clean m-ZrO₂(1̄11), Cl atom (bonded to Ti) of intact adsorbed TiCl4, coverage 0.75 × 10¹⁴ cm⁻² | r2SCAN on r2SCAN+rVV10 geometries | ground-state Bader charge of Cl -0.51 e | Bader atomic charge q(Cl) in the core-hole final state, hole charge counted 0.12 e | core-hole-induced increase in the adsorbate's Bader electron count (overestimates CT) 0.25
bare (0001) surface of α-Al₂O₃, reaction AlCl3(THF)2* + 3 H* (on O) → Al vacancy holding 3 H + AlCl3(THF)2(g) at a top Al atom (originally bonded to 3 O), A = 1.37 nm² per surface cell | r2SCAN+rVV10 (remark: not checked against measurements; a state may be metastable; crowded by its periodic images) | energy to desorb the etch product 2.84 eV